DFT (r2SCAN) predicts that CrFe5Al2 in I4/mmm, #139 has a magnetic moment per atom of 1.21 μ_B/atom.
DFT (r2SCAN) predicts that LaMgAl in P63/mmc, #194 has a product of resistivity and electron mean free path along the least favourable axis of 45.2 ×10⁻¹⁶ Ω m².
r²SCAN+rVV10 gives C22H17P in P21 a formation energy from the elements of 0.04 eV/atom.
r²SCAN+rVV10 gives AgBiSeS in P63mc an electron DOS effective mass of 0.53 m_0, a N_C (300 K) of 9.8e+18 cm⁻³, an energy separation between the two lowest conduction bands of 0.00 eV, a hole effective mass of 1.2 m_0, a density-of-states mass m_d* for holes of 5.8 m_0 and an effective valence band density of states (300 K) of 3.5e+20 cm⁻³.